Computed values

[SevenNet-l3i5 (machine-learned potential)] tetragonal lanthanum nickel bismuth arsenide (LaNi2BiAs) (space group P4/nmm), (100) face, film 6.6 angstroms in thickness (remark: doubtful: the cells may differ in a second way, such as a distortion that only some of them made, so their differences needn't come from the stated change): surface energy = 0.68 J/m²
[optB88-vdW] orthorhombic potassium palladium telluride (K2Pd3Te4) (space group Fmmm), (001) face, film 13.5 angstroms in thickness: surface energy = 0.20 J/m²